Relaxed structures from a DFT study of the reaction O-H* + GeBr4 → O-GeBr3* + HBr (first ligand exchange) on hydroxylated α-Al2O3(0001), with 15.3 bridging OH per nm²

They can include metastable forms, forms that only their symmetry keeps from distorting, and reference structures, such as a clean host or a free molecule. Many lattices were held, and may come from another functional. Learned potentials proposed many of the starting structures, and made any amorphous part.

A slab (49 Al, 4 Br, 1 Ge, 21 H and 84 O atoms), relaxed in r2SCAN+rVV10 with the first 35 atoms held:
159
Lattice="12.5758 0 0 -6.2879 10.891 0 0 0 25" pbc="T T F"
Al 0.001 0 6
Al 8.085 1.556 6
Al 3.594 3.112 6
Al -0.897 4.668 6
Al 7.187 6.224 6
Al 2.696 7.78 6
Al -1.796 9.335 6
O 11.002 0.59 6.137
O 1.299 1.069 6.137
O 3.871 1.453 6.137
O 6.511 2.146 6.137
O 9.383 2.625 6.137
O -0.621 3.009 6.137
O 2.019 3.702 6.137
O 4.892 4.181 6.137
O 7.464 4.565 6.137
O -2.472 5.258 6.137
O 0.401 5.737 6.137
O 2.972 6.121 6.137
O 5.612 6.814 6.137
O -4.091 7.293 6.137
O -1.519 7.677 6.137
O 1.121 8.369 6.137
O 3.994 8.848 6.137
O 6.565 9.233 6.137
O -3.37 9.925 6.137
O -0.498 10.404 6.137
O 2.074 10.789 6.137
Al 5.391 1.038 7.002
Al 0.899 2.594 7.002
Al 8.984 4.149 7.002
Al 4.492 5.705 7.002
Al 0.001 7.261 7.002
Al -4.491 8.817 7.002
Al 3.594 10.373 7.002
Al 2.696 0.519 7.28
Al 10.779 2.073 7.28
Al 6.29 3.629 7.279
Al 1.797 5.184 7.28
Al -2.695 6.742 7.275
Al 5.39 8.301 7.277
Al 0.899 9.857 7.277
O 4.279 0.069 8.277
O 6.788 0.56 8.274
O 9.597 0.931 8.273
O -0.213 1.628 8.272
O 2.296 2.126 8.291
O 5.109 2.493 8.282
O 7.868 3.177 8.279
O 10.379 3.669 8.274
O 0.621 4.045 8.287
O 3.375 4.73 8.295
O 5.882 5.222 8.283
O 8.697 5.598 8.27
O -1.114 6.289 8.273
O 1.403 6.775 8.278
O 4.2 7.146 8.28
O 6.969 7.844 8.271
O -3.09 8.339 8.27
O -0.281 8.709 8.273
O 2.482 9.402 8.275
O 4.99 9.891 8.275
O -4.77 10.27 8.267
Al 0.004 0.008 9.146
Al -0.904 4.664 9.145
Al 7.187 6.223 9.139
Al 2.692 7.783 9.134
Al -1.792 9.337 9.148
Al 8.088 1.551 9.156
Al 3.601 3.105 9.165
Al 5.394 1.037 9.612
Al 0.896 2.597 9.621
Al 8.973 4.145 9.606
Al 4.484 5.697 9.612
Al -0.009 7.263 9.598
Al -4.481 8.821 9.594
Al 3.596 10.372 9.612
O 11.191 0.487 10.44
O 0.192 5.631 10.448
O 8.304 7.184 10.438
O 1.315 8.248 10.437
O 6.578 9.47 10.423
O -3.177 9.81 10.449
O 8.361 0.116 10.454
O 1.11 0.961 10.45
O 3.867 1.678 10.455
O 6.698 2.034 10.464
O 9.192 2.516 10.462
O -0.627 3.236 10.461
O 2.207 3.614 10.531
O 4.679 4.077 10.507
O 7.452 4.795 10.451
O -2.3 5.146 10.454
O 2.979 6.302 10.52
O 5.782 6.715 10.456
O -1.519 7.9 10.453
O 3.814 8.704 10.457
O -0.675 10.295 10.46
Al 5.445 8.343 11.338
Al 2.689 0.496 11.379
Al 10.775 2.066 11.391
Al 6.29 3.638 11.391
Al 1.722 5.186 11.386
Al -2.696 6.746 11.383
Al 0.914 9.846 11.383
Al 12.547 0.022 11.725
Al 8.062 1.579 11.732
Al -0.958 4.679 11.71
Al 7.191 6.256 11.694
Al 2.673 7.779 11.687
Al -1.808 9.35 11.715
Al 3.585 3.094 11.753
O 2.418 1.959 12.544
O 5.988 5.175 12.539
O 1.569 6.646 12.546
O 5.108 9.764 12.502
O -4.777 10.415 12.543
O 6.959 0.425 12.618
H 4.813 0.591 12.648
O 9.604 1.1 12.552
O -0.435 1.54 12.616
O 5.143 2.639 12.558
O 7.641 3.113 12.615
O 10.505 3.553 12.594
O 0.581 4.243 12.591
O 8.705 5.768 12.554
O -1.329 6.211 12.609
H -0.597 6.852 12.612
O 6.758 7.764 12.564
O -2.945 8.224 12.584
O -0.264 8.864 12.556
O 2.288 9.28 12.589
O -2.222 10.862 12.61
H 0.322 2.148 12.663
H 8.398 3.723 12.671
H 4.609 6.367 12.684
O 4.24 7.292 12.679
H 7.471 8.415 12.674
H 3.044 9.889 12.661
O 3.204 4.51 12.932
H 7.36 0.143 13.448
H 2.668 1.666 13.427
H -1.725 3.275 13.446
H -2.604 7.965 13.445
H 9.823 1.197 13.48
H 5.452 2.669 13.465
H 0.601 4.613 13.48
H 6.215 4.961 13.451
H 8.849 6.014 13.469
H 1.612 6.595 13.506
H -0.103 9.13 13.464
H 5.157 9.565 13.463
H -4.64 10.573 13.479
H 4.34 7.708 13.658
Ge 3.233 4.361 14.655
Br 4.435 8.661 15.347
Br 2.925 2.272 15.629
Br 5.203 5.011 15.636
Br 1.559 5.625 15.634

A slab (49 Al, 4 Br, 1 Ge, 21 H and 84 O atoms), relaxed in r2SCAN+rVV10 with the first 35 atoms held:
159
Lattice="12.5758 0 0 -6.2879 10.891 0 0 0 25" pbc="T T F"
Al 0.001 0 6
Al 8.085 1.556 6
Al 3.594 3.112 6
Al -0.897 4.668 6
Al 7.187 6.224 6
Al 2.696 7.78 6
Al -1.796 9.335 6
O 11.002 0.59 6.137
O 1.299 1.069 6.137
O 3.871 1.453 6.137
O 6.511 2.146 6.137
O 9.383 2.625 6.137
O -0.621 3.009 6.137
O 2.019 3.702 6.137
O 4.892 4.181 6.137
O 7.464 4.565 6.137
O -2.472 5.258 6.137
O 0.401 5.737 6.137
O 2.972 6.121 6.137
O 5.612 6.814 6.137
O -4.091 7.293 6.137
O -1.519 7.677 6.137
O 1.121 8.369 6.137
O 3.994 8.848 6.137
O 6.565 9.233 6.137
O -3.37 9.925 6.137
O -0.498 10.404 6.137
O 2.074 10.789 6.137
Al 5.391 1.038 7.002
Al 0.899 2.594 7.002
Al 8.984 4.149 7.002
Al 4.492 5.705 7.002
Al 0.001 7.261 7.002
Al -4.491 8.817 7.002
Al 3.594 10.373 7.002
Al 2.697 0.521 7.282
Al 10.779 2.075 7.28
Al 6.288 3.627 7.28
Al 1.797 5.182 7.279
Al -2.694 6.742 7.274
Al 5.392 8.3 7.276
Al 0.897 9.858 7.277
O 4.279 0.069 8.277
O 6.79 0.558 8.273
O 9.598 0.928 8.277
O -0.217 1.625 8.273
O 2.294 2.126 8.293
O 5.108 2.494 8.284
O 7.869 3.178 8.278
O 10.376 3.67 8.271
O 0.62 4.045 8.285
O 3.378 4.73 8.291
O 5.882 5.223 8.282
O 8.696 5.599 8.27
O -1.117 6.29 8.27
O 1.401 6.776 8.274
O 4.202 7.15 8.278
O 6.97 7.845 8.273
O -3.09 8.34 8.271
O -0.281 8.709 8.273
O 2.484 9.4 8.278
O 4.991 9.89 8.28
O -4.771 10.269 8.268
Al 0.008 0.01 9.145
Al -0.907 4.663 9.144
Al 7.189 6.222 9.138
Al 2.691 7.777 9.126
Al 8.085 1.551 9.155
Al 3.6 3.105 9.184
Al -1.79 9.34 9.151
Al 5.389 1.04 9.618
Al 0.898 2.601 9.624
Al 8.972 4.144 9.608
Al 4.484 5.691 9.602
Al -0.014 7.266 9.595
Al -4.472 8.821 9.593
Al 3.593 10.371 9.61
O -0.637 3.23 10.448
O 0.186 5.635 10.437
O 5.786 6.717 10.449
O 8.303 7.185 10.445
O 1.316 8.25 10.438
O 6.585 9.472 10.431
O -3.177 9.812 10.45
O 8.365 0.11 10.463
O 11.186 0.467 10.464
O 1.106 0.961 10.45
O 3.866 1.682 10.458
O 6.703 2.034 10.456
O 9.196 2.514 10.46
O 2.217 3.622 10.524
O 4.675 4.087 10.512
O 7.449 4.795 10.453
O -2.302 5.145 10.455
O 2.971 6.304 10.494
O -1.52 7.902 10.452
O 3.821 8.707 10.47
O -0.671 10.292 10.459
Al 5.457 8.337 11.312
Al 2.697 0.508 11.385
Al 10.775 2.066 11.393
Al 6.281 3.633 11.396
Al 1.71 5.187 11.37
Al -2.688 6.746 11.386
Al 0.914 9.847 11.395
Al 12.555 0.025 11.724
Al 8.061 1.584 11.727
Al -0.956 4.677 11.712
Al 7.199 6.249 11.696
Al 2.658 7.764 11.667
Al -1.804 9.353 11.717
Al 3.573 3.119 11.803
O 2.4 1.959 12.544
O 5.152 2.634 12.541
O 0.595 4.222 12.521
O 5.968 5.194 12.525
H 4.678 6.262 12.54
O 1.575 6.629 12.55
O 6.957 0.425 12.602
O 9.6 1.095 12.564
O -0.435 1.533 12.619
O 7.645 3.119 12.606
O 10.515 3.547 12.603
O 8.708 5.764 12.554
O -1.331 6.206 12.606
H -0.584 6.827 12.636
O 4.275 7.198 12.593
O 6.77 7.772 12.574
O -2.944 8.223 12.583
H 7.514 8.398 12.639
O -0.258 8.863 12.555
O 2.314 9.258 12.609
O 5.128 9.732 12.566
H 3.055 9.889 12.649
O -4.78 10.412 12.557
O -2.227 10.858 12.605
H 4.789 0.607 12.673
H 0.328 2.139 12.659
H 8.396 3.734 12.664
O 3.228 4.49 13.036
H -2.61 7.965 13.446
H 5.482 9.451 13.416
H 7.285 0.191 13.475
H 9.776 1.33 13.477
H 2.64 1.741 13.46
H 5.378 2.693 13.474
H -1.688 3.295 13.454
H 0.694 4.395 13.467
H 6.123 4.979 13.46
H 8.862 5.97 13.477
H 1.718 6.544 13.502
H -0.096 9.089 13.473
H -4.584 10.655 13.464
H 4.194 7.377 13.568
Ge 3.293 4.413 14.795
Br 3.124 6.918 15.398
Br 3.534 2.03 15.462
Br 5.575 4.637 15.622
Br 1.052 4.315 15.703

A slab (49 Al, 4 Br, 1 Ge, 21 H and 84 O atoms), relaxed in r2SCAN+rVV10 with the first 35 atoms held:
159
Lattice="12.5758 0 0 -6.2879 10.891 0 0 0 25" pbc="T T F"
Al 0.001 0 6
Al 8.085 1.556 6
Al 3.594 3.112 6
Al -0.897 4.668 6
Al 7.187 6.224 6
Al 2.696 7.78 6
Al -1.796 9.335 6
O 11.002 0.59 6.137
O 1.299 1.069 6.137
O 3.871 1.453 6.137
O 6.511 2.146 6.137
O 9.383 2.625 6.137
O -0.621 3.009 6.137
O 2.019 3.702 6.137
O 4.892 4.181 6.137
O 7.464 4.565 6.137
O -2.472 5.258 6.137
O 0.401 5.737 6.137
O 2.972 6.121 6.137
O 5.612 6.814 6.137
O -4.091 7.293 6.137
O -1.519 7.677 6.137
O 1.121 8.369 6.137
O 3.994 8.848 6.137
O 6.565 9.233 6.137
O -3.37 9.925 6.137
O -0.498 10.404 6.137
O 2.074 10.789 6.137
Al 5.391 1.038 7.002
Al 0.899 2.594 7.002
Al 8.984 4.149 7.002
Al 4.492 5.705 7.002
Al 0.001 7.261 7.002
Al -4.491 8.817 7.002
Al 3.594 10.373 7.002
Al 2.695 0.518 7.282
Al 10.78 2.072 7.279
Al 6.292 3.63 7.279
Al 1.798 5.187 7.277
Al -2.697 6.743 7.275
Al 5.391 8.299 7.281
Al 0.9 9.856 7.276
O 4.277 0.071 8.278
O 6.789 0.556 8.272
O 9.602 0.928 8.275
O -0.212 1.624 8.278
O 2.296 2.127 8.293
O 5.112 2.494 8.286
O 7.872 3.175 8.276
O 10.38 3.668 8.269
O 0.624 4.046 8.289
O 3.381 4.727 8.289
O 5.885 5.218 8.285
O 8.698 5.597 8.273
O -1.122 6.293 8.264
O 1.398 6.782 8.271
O 4.206 7.149 8.276
O 6.971 7.845 8.276
O -3.095 8.34 8.272
O -0.287 8.713 8.274
O 2.48 9.401 8.273
O 4.993 9.892 8.276
O -4.774 10.27 8.275
Al 8.092 1.548 9.149
Al -0.914 4.668 9.135
Al 2.695 7.783 9.144
Al 0.004 -0.001 9.154
Al 3.606 3.109 9.159
Al 7.19 6.222 9.15
Al -1.805 9.34 9.15
Al 5.399 1.031 9.61
Al 0.899 2.593 9.617
Al 8.975 4.14 9.607
Al 4.499 5.704 9.612
Al -0.02 7.288 9.585
Al -4.494 8.814 9.609
Al 3.599 10.366 9.61
O 3.863 1.675 10.448
O 6.715 2.026 10.445
O 0.164 5.648 10.409
O 8.367 0.109 10.457
O 11.195 0.474 10.461
O 1.119 0.967 10.464
O 9.208 2.51 10.458
O -0.622 3.237 10.45
O 2.237 3.626 10.53
O 4.687 4.089 10.532
O 7.459 4.783 10.455
O -2.298 5.136 10.459
O 2.968 6.311 10.457
O 5.804 6.701 10.454
O 8.3 7.18 10.455
O -1.529 7.9 10.452
O 1.313 8.242 10.451
O 3.812 8.725 10.45
O 6.568 9.459 10.459
O -3.185 9.81 10.456
O -0.677 10.29 10.458
Al 1.689 5.235 11.256
Al 2.697 0.504 11.395
Al 10.789 2.064 11.39
Al 6.325 3.613 11.391
Al -2.699 6.733 11.388
Al 5.404 8.297 11.396
Al 0.912 9.835 11.387
Al 12.56 0.014 11.729
Al 8.078 1.559 11.718
Al 3.62 3.068 11.744
Al -0.936 4.675 11.711
Al 7.164 6.242 11.716
Al 2.707 7.781 11.717
Al -1.811 9.341 11.715
O 5.184 2.596 12.5
O 0.664 4.24 12.488
O 1.61 6.591 12.531
O 4.248 7.315 12.53
O 6.949 0.425 12.598
H 4.828 0.577 12.645
O 9.618 1.091 12.559
O -0.415 1.542 12.616
O 2.455 2.004 12.6
O 7.682 3.086 12.61
O -2.03 3.546 12.611
O 6.027 5.102 12.587
O 8.701 5.757 12.557
O -1.32 6.2 12.604
H -0.586 6.838 12.629
O 6.776 7.762 12.613
O -2.945 8.214 12.591
H 7.535 8.37 12.649
O -0.268 8.852 12.555
O 2.273 9.29 12.614
O 5.138 9.778 12.595
O -4.761 10.44 12.567
O -2.217 10.859 12.604
H 0.347 2.147 12.652
H 8.436 3.699 12.658
H 3.032 9.899 12.664
H 4.337 5.064 12.943
O 3.51 4.53 13.175
H 7.309 0.162 13.45
H 5.398 2.576 13.437
H 0.765 4.432 13.428
H 9.785 1.321 13.474
H 2.762 1.743 13.481
H -1.654 3.273 13.453
H 6.358 4.86 13.464
H 8.854 5.978 13.477
H 1.772 6.464 13.474
H 4.351 7.466 13.474
H -2.601 7.954 13.45
H -0.099 9.093 13.468
H 5.468 9.492 13.452
H -4.587 10.665 13.482
Ge 3.473 4.425 15.035
Br 3.988 2.061 15.478
Br 2.936 6.771 15.522
Br 1.204 3.908 15.644
Br 5.709 4.904 15.798

A slab (49 Al, 4 Br, 1 Ge, 21 H and 84 O atoms), relaxed in r2SCAN+rVV10 with the first 35 atoms held:
159
Lattice="12.5758 0 0 -6.2879 10.891 0 0 0 25" pbc="T T F"
Al 0.001 0 6
Al 8.085 1.556 6
Al 3.594 3.112 6
Al -0.897 4.668 6
Al 7.187 6.224 6
Al 2.696 7.78 6
Al -1.796 9.335 6
O 11.002 0.59 6.137
O 1.299 1.069 6.137
O 3.871 1.453 6.137
O 6.511 2.146 6.137
O 9.383 2.625 6.137
O -0.621 3.009 6.137
O 2.019 3.702 6.137
O 4.892 4.181 6.137
O 7.464 4.565 6.137
O -2.472 5.258 6.137
O 0.401 5.737 6.137
O 2.972 6.121 6.137
O 5.612 6.814 6.137
O -4.091 7.293 6.137
O -1.519 7.677 6.137
O 1.121 8.369 6.137
O 3.994 8.848 6.137
O 6.565 9.233 6.137
O -3.37 9.925 6.137
O -0.498 10.404 6.137
O 2.074 10.789 6.137
Al 5.391 1.038 7.002
Al 0.899 2.594 7.002
Al 8.984 4.149 7.002
Al 4.492 5.705 7.002
Al 0.001 7.261 7.002
Al -4.491 8.817 7.002
Al 3.594 10.373 7.002
Al 2.696 0.519 7.278
Al 10.78 2.075 7.278
Al 6.289 3.631 7.277
Al 1.798 5.187 7.278
Al -2.694 6.742 7.279
Al 5.39 8.298 7.278
Al 0.899 9.854 7.278
O 4.276 0.066 8.279
O 6.788 0.559 8.276
O 9.599 0.932 8.277
O -0.216 1.622 8.278
O 2.296 2.115 8.275
O 5.107 2.488 8.276
O 7.869 3.178 8.278
O 10.381 3.671 8.276
O 0.616 4.044 8.276
O 3.378 4.735 8.276
O 5.889 5.227 8.276
O 8.701 5.6 8.277
O -1.114 6.29 8.279
O 1.398 6.783 8.276
O 4.209 7.155 8.277
O 6.971 7.846 8.279
O -3.094 8.338 8.278
O -0.283 8.711 8.277
O 2.479 9.402 8.278
O 4.991 9.894 8.276
O -4.774 10.266 8.278
Al 8.086 1.555 9.149
Al 3.594 3.111 9.147
Al -0.896 4.666 9.15
Al 7.188 6.222 9.149
Al 2.696 7.778 9.148
Al -6.287 10.89 9.149
Al -1.795 9.334 9.151
Al 5.388 1.038 9.606
Al 0.897 2.594 9.606
Al 8.982 4.151 9.606
Al 4.489 5.706 9.605
Al -0.003 7.262 9.606
Al -4.493 8.817 9.607
Al 3.59 10.373 9.606
O 8.36 0.122 10.459
O 11.186 0.476 10.463
O 1.11 0.962 10.459
O 3.868 1.677 10.456
O 6.697 2.033 10.461
O 9.197 2.52 10.462
O -0.624 3.232 10.456
O 2.207 3.592 10.458
O 4.705 4.076 10.459
O 7.463 4.789 10.456
O -2.286 5.145 10.465
O 0.212 5.631 10.46
O 2.97 6.344 10.458
O 5.798 6.701 10.464
O 8.298 7.188 10.465
O -1.52 7.902 10.461
O 1.305 8.258 10.462
O 3.806 8.743 10.46
O 6.564 9.455 10.461
O -3.186 9.813 10.466
O -0.686 10.3 10.464
Al 2.695 0.519 11.381
Al 10.781 2.073 11.38
Al 6.291 3.628 11.377
Al 1.798 5.184 11.381
Al -2.692 6.741 11.383
Al 5.389 8.296 11.383
Al 0.899 9.853 11.382
Al 12.554 0.019 11.716
Al 8.064 1.576 11.716
Al 3.574 3.132 11.712
Al -0.918 4.687 11.718
Al 7.166 6.242 11.717
Al 2.67 7.799 11.714
Al -1.819 9.358 11.719
O 0.626 4.206 12.548
O 6.941 0.442 12.607
H 4.818 0.609 12.642
O 9.606 1.099 12.562
O -0.422 1.541 12.621
O 2.438 2.003 12.588
H 0.334 2.156 12.633
O 5.117 2.652 12.55
O 7.662 3.097 12.622
O -2.039 3.552 12.607
H 8.416 3.713 12.643
O 3.171 4.649 12.631
O 6.043 5.105 12.595
H 3.923 5.27 12.648
O 8.709 5.765 12.561
O -1.318 6.209 12.626
O 1.544 6.666 12.594
H -0.561 6.821 12.642
O 4.211 7.325 12.56
O 6.761 7.759 12.632
O -2.94 8.221 12.608
O -0.277 8.882 12.565
O 2.271 9.32 12.623
O 5.144 9.775 12.606
H 3.025 9.936 12.643
O -4.768 10.435 12.564
O -2.222 10.88 12.627
H 7.516 8.375 12.651
H 7.348 0.154 13.429
H 2.808 1.741 13.435
H -1.63 3.258 13.426
H 6.435 4.803 13.419
H 1.909 6.388 13.439
H -2.532 7.928 13.428
H 5.548 9.487 13.429
H 9.772 1.367 13.467
H 5.285 2.891 13.463
H 0.823 4.424 13.461
H 8.881 6.02 13.468
H 4.351 7.604 13.465
H -0.11 9.152 13.468
H -4.599 10.702 13.468
Br 4.964 5.911 15.714
Br 3.843 2.355 15.869
Br 1.306 5.146 15.936
Ge 3.405 4.488 16.563
Br 3.502 4.528 18.841

A slab (49 Al, 4 Br, 1 Ge, 21 H and 84 O atoms), relaxed in r2SCAN+rVV10 with the first 35 atoms held:
159
Lattice="12.5758 0 0 -6.2879 10.891 0 0 0 25" pbc="T T F"
Al 0.001 0 6
Al 8.085 1.556 6
Al 3.594 3.112 6
Al -0.897 4.668 6
Al 7.187 6.224 6
Al 2.696 7.78 6
Al -1.796 9.335 6
O 11.002 0.59 6.137
O 1.299 1.069 6.137
O 3.871 1.453 6.137
O 6.511 2.146 6.137
O 9.383 2.625 6.137
O -0.621 3.009 6.137
O 2.019 3.702 6.137
O 4.892 4.181 6.137
O 7.464 4.565 6.137
O -2.472 5.258 6.137
O 0.401 5.737 6.137
O 2.972 6.121 6.137
O 5.612 6.814 6.137
O -4.091 7.293 6.137
O -1.519 7.677 6.137
O 1.121 8.369 6.137
O 3.994 8.848 6.137
O 6.565 9.233 6.137
O -3.37 9.925 6.137
O -0.498 10.404 6.137
O 2.074 10.789 6.137
Al 5.391 1.038 7.002
Al 0.899 2.594 7.002
Al 8.984 4.149 7.002
Al 4.492 5.705 7.002
Al 0.001 7.261 7.002
Al -4.491 8.817 7.002
Al 3.594 10.373 7.002
Al 2.696 0.519 7.279
Al 10.78 2.075 7.279
Al 6.289 3.631 7.278
Al 1.798 5.187 7.278
Al -2.694 6.743 7.279
Al 5.39 8.298 7.279
Al 0.899 9.854 7.278
O 4.276 0.066 8.279
O 6.788 0.559 8.276
O 9.598 0.932 8.277
O -0.216 1.622 8.278
O 2.296 2.115 8.275
O 5.107 2.488 8.276
O 7.869 3.178 8.278
O 10.381 3.671 8.276
O 0.616 4.043 8.276
O 3.378 4.734 8.277
O 5.889 5.227 8.277
O 8.7 5.6 8.277
O -1.114 6.29 8.279
O 1.398 6.783 8.275
O 4.209 7.155 8.277
O 6.971 7.846 8.279
O -3.094 8.338 8.277
O -0.284 8.711 8.277
O 2.479 9.402 8.278
O 4.991 9.894 8.276
O -4.774 10.266 8.278
Al 8.086 1.555 9.149
Al 3.594 3.11 9.147
Al -0.896 4.666 9.149
Al 7.188 6.222 9.15
Al 2.696 7.778 9.148
Al -6.287 10.89 9.149
Al -1.796 9.334 9.15
Al 5.388 1.038 9.606
Al 0.896 2.594 9.606
Al 8.982 4.15 9.606
Al 4.489 5.706 9.606
Al -0.003 7.262 9.606
Al -4.494 8.817 9.608
Al 3.59 10.373 9.606
O 8.359 0.122 10.459
O 11.187 0.476 10.464
O 1.111 0.962 10.46
O 3.868 1.677 10.456
O 6.696 2.033 10.462
O 9.196 2.52 10.462
O -0.624 3.232 10.457
O 2.206 3.592 10.458
O 4.705 4.075 10.459
O 7.463 4.789 10.458
O -2.287 5.146 10.465
O 0.212 5.631 10.459
O 2.969 6.344 10.457
O 5.797 6.701 10.465
O 8.297 7.188 10.465
O -1.521 7.901 10.461
O 1.304 8.259 10.461
O 3.805 8.743 10.46
O 6.563 9.455 10.462
O -3.186 9.812 10.465
O -0.686 10.3 10.463
Al 2.695 0.518 11.381
Al 10.781 2.072 11.381
Al 6.29 3.627 11.38
Al 1.797 5.185 11.381
Al -2.692 6.741 11.383
Al 5.389 8.296 11.384
Al 0.899 9.853 11.383
Al 12.554 0.019 11.717
Al 8.064 1.576 11.717
Al 3.572 3.132 11.712
Al -0.919 4.687 11.717
Al 7.165 6.241 11.717
Al 2.67 7.799 11.712
Al -1.819 9.357 11.718
O 0.625 4.207 12.55
O 6.94 0.442 12.606
H 4.815 0.609 12.644
O 9.605 1.099 12.562
O -0.421 1.542 12.623
O 2.438 2.002 12.588
H 0.334 2.157 12.635
O 5.114 2.652 12.553
O 7.661 3.097 12.622
O -2.04 3.552 12.606
H 8.416 3.713 12.644
O 3.17 4.65 12.631
O 6.041 5.105 12.597
H 3.923 5.269 12.65
O 8.708 5.766 12.563
O -1.318 6.209 12.626
O 1.542 6.666 12.59
H -0.56 6.821 12.639
O 4.209 7.326 12.559
O 6.76 7.759 12.632
O -2.94 8.22 12.608
O -0.278 8.882 12.566
O 2.27 9.319 12.623
O 5.143 9.776 12.606
H 3.025 9.934 12.644
O -4.768 10.434 12.563
O -2.223 10.879 12.626
H 7.514 8.375 12.653
H 7.345 0.156 13.429
H 2.81 1.744 13.435
H -1.633 3.258 13.426
H 6.431 4.806 13.423
H 1.906 6.392 13.437
H -2.53 7.929 13.428
H 5.543 9.487 13.431
H 9.772 1.363 13.468
H 5.276 2.892 13.467
H 0.814 4.436 13.461
H 8.876 6.028 13.468
H 4.347 7.6 13.467
H -0.113 9.154 13.469
H -4.597 10.702 13.467
Br 4.954 5.983 15.706
Br 3.749 2.457 15.906
Br 1.278 5.31 15.907
Ge 3.355 4.61 16.563
Br 3.441 4.679 18.842

A slab (49 Al, 4 Br, 1 Ge, 21 H and 84 O atoms), relaxed in r2SCAN+rVV10 with the first 35 atoms held:
159
Lattice="12.5758 0 0 -6.2879 10.891 0 0 0 25" pbc="T T F"
Al 0.001 0 6
Al 8.085 1.556 6
Al 3.594 3.112 6
Al -0.897 4.668 6
Al 7.187 6.224 6
Al 2.696 7.78 6
Al -1.796 9.335 6
O 11.002 0.59 6.137
O 1.299 1.069 6.137
O 3.871 1.453 6.137
O 6.511 2.146 6.137
O 9.383 2.625 6.137
O -0.621 3.009 6.137
O 2.019 3.702 6.137
O 4.892 4.181 6.137
O 7.464 4.565 6.137
O -2.472 5.258 6.137
O 0.401 5.737 6.137
O 2.972 6.121 6.137
O 5.612 6.814 6.137
O -4.091 7.293 6.137
O -1.519 7.677 6.137
O 1.121 8.369 6.137
O 3.994 8.848 6.137
O 6.565 9.233 6.137
O -3.37 9.925 6.137
O -0.498 10.404 6.137
O 2.074 10.789 6.137
Al 5.391 1.038 7.002
Al 0.899 2.594 7.002
Al 8.984 4.149 7.002
Al 4.492 5.705 7.002
Al 0.001 7.261 7.002
Al -4.491 8.817 7.002
Al 3.594 10.373 7.002
Al 2.696 0.519 7.279
Al 10.78 2.075 7.279
Al 6.289 3.631 7.278
Al 1.798 5.187 7.278
Al -2.694 6.742 7.278
Al 5.39 8.298 7.278
Al 0.899 9.854 7.278
O 4.275 0.067 8.278
O 6.788 0.559 8.276
O 9.599 0.932 8.277
O -0.216 1.622 8.279
O 2.296 2.115 8.276
O 5.107 2.488 8.277
O 7.869 3.178 8.279
O 10.38 3.67 8.277
O 0.616 4.043 8.277
O 3.378 4.733 8.278
O 5.89 5.226 8.276
O 8.7 5.599 8.278
O -1.114 6.289 8.279
O 1.397 6.782 8.275
O 4.209 7.155 8.275
O 6.971 7.846 8.279
O -3.094 8.338 8.276
O -0.283 8.711 8.276
O 2.479 9.402 8.277
O 4.991 9.894 8.276
O -4.774 10.267 8.277
Al 3.595 3.11 9.149
Al -0.897 4.666 9.148
Al 7.188 6.222 9.15
Al 2.696 7.778 9.146
Al -1.795 9.334 9.148
Al -6.287 10.89 9.149
Al 8.086 1.554 9.15
Al 5.388 1.038 9.607
Al 0.896 2.593 9.607
Al 8.98 4.149 9.607
Al 4.489 5.705 9.606
Al -0.003 7.261 9.605
Al -4.494 8.818 9.606
Al 3.591 10.374 9.606
O 8.36 0.121 10.458
O 11.187 0.476 10.464
O 1.111 0.963 10.462
O 3.869 1.678 10.459
O 6.695 2.033 10.465
O 9.196 2.519 10.464
O -0.623 3.232 10.46
O 2.204 3.589 10.463
O 4.705 4.075 10.462
O 7.462 4.789 10.461
O -2.289 5.144 10.465
O 0.212 5.63 10.461
O 2.97 6.344 10.454
O 5.798 6.7 10.463
O 8.298 7.187 10.462
O -1.522 7.899 10.459
O 1.305 8.257 10.46
O 3.806 8.743 10.457
O 6.563 9.456 10.459
O -3.186 9.813 10.463
O -0.686 10.298 10.459
Al 2.696 0.517 11.383
Al 10.78 2.07 11.383
Al 6.29 3.628 11.384
Al 1.799 5.185 11.381
Al -2.696 6.741 11.381
Al 5.391 8.296 11.381
Al 0.899 9.851 11.381
Al 12.554 0.018 11.718
Al 8.063 1.573 11.719
Al 3.572 3.132 11.716
Al -0.919 4.683 11.714
Al 7.163 6.243 11.717
Al 2.674 7.798 11.709
Al -1.818 9.356 11.714
O 6.939 0.439 12.6
H 4.826 0.598 12.645
O 9.605 1.096 12.562
O -0.423 1.54 12.623
O 2.448 1.998 12.604
H 0.333 2.154 12.642
O 5.112 2.657 12.565
O 7.662 3.096 12.625
O -2.042 3.552 12.608
H 8.418 3.709 12.647
O 0.622 4.212 12.562
O 3.169 4.653 12.622
O 6.043 5.108 12.609
H 3.921 5.272 12.647
O 8.706 5.769 12.566
O -1.319 6.209 12.618
O 1.553 6.664 12.595
H -0.566 6.828 12.624
O 4.216 7.322 12.552
O 6.763 7.765 12.622
O -2.94 8.221 12.605
H 7.516 8.382 12.641
O -0.278 8.881 12.563
O 2.271 9.315 12.621
O 5.141 9.775 12.605
H 3.025 9.932 12.647
O -4.767 10.434 12.562
O -2.219 10.876 12.623
H 7.331 0.138 13.426
H 2.85 1.71 13.429
H -1.635 3.255 13.427
H 6.453 4.817 13.428
H 1.949 6.379 13.424
H -2.538 7.95 13.435
H 5.537 9.486 13.432
H 9.774 1.343 13.472
H 5.271 2.937 13.467
H 0.801 4.465 13.469
H 8.859 6.055 13.468
H 4.354 7.61 13.456
H -0.126 9.165 13.466
H -4.599 10.693 13.468
Br -0.273 6.788 15.532
Br 3.369 7.391 16
Br 0.937 10.259 16.035
Ge 1.272 8.069 16.601
Br 1.07 7.87 18.864
